Computed values

Calculations on the (11-20) rhombohedral ordered In0.5Ga0.5N surface in #160 (10.2 Å thin film) with DFT (PBE) yield an ionisation energy of 5.3 eV. With DFT-LDA, we obtain for a freestanding sheet of monoclinic MoS6TaW in #8 (layer number N = 1) a density of electronic states g(E) within roughly 0.2 eV on either side of the Fermi level of 0.312 states/eV per atom. With DFT-LDA, we obtain for orthorhombic Br2Cr2ISb in #25 (remark: doubtful) a density of electronic states g(E) within roughly 0.2 eV on either side of the Fermi level of 0.546 states/eV per atom. Calculations on monoclinic Al3As4Ga3P2 in #8 with WC yield a cell volume per atom of 22 Å³ per atom. Calculations on a neutral vacancy on the Ti sublattice in triclinic Li5P3Ti in #2 (periodic cell with 36 atoms) with DFT (PBEsol) yield an avg. 1NN radial relaxation around the defect (+ outward, − inward) of 0.413 Å and a largest atomic shift in the host crystal of 0.602 Å. With WC, we obtain for tetragonal TiVZn6 in #123 a density of electronic states g(E) within roughly 0.4 eV on either side of the Fermi level of 0.627 states/eV per atom. With PET-OMAD-S (machine-learned potential), we obtain for the (001) surface plane of cubic SnTe2 (tin ditelluride) in #205 (3.7 Å thin film) a γ_surf of 0.3 J/m^2. With DFT (PBEsol), we obtain for InAl2AsBi2 in Cm a theoretical band-gap energy of 0.0 eV. Calculations on monoclinic S6Ta2W in #8 with PET-MAD-S 1.6 (machine-learned potential) (remark: doubtful: it includes the strain energy of another functional's geometry) yield a heat of formation of -1.1 eV atom⁻¹. Calculations on the (001) surface of Li2AgSn2 in I41/amd (9.9 Å film) with DFT (PBE) yield an E_vac − E_F of 3.8 eV. With PET-OMat-S+D3(BJ) (machine-learned potential), we obtain for a neutral vacancy on the P sublattice (next to 4 Nb and 2 Ta) in orthorhombic ordered Ta0.5Nb0.5P in #44 (36-atom cell, μ_i = μ_i(pure element)) a ΔE_f of 4.6 eV. Calculations on a sheet of Bi2Sb2Se5S with MACE-MPA-0 (machine-learned potential) yield an alloy formation energy referenced to the corresponding BiSbS3 and BiSbSe3 sheets of 2.884 meV/atom.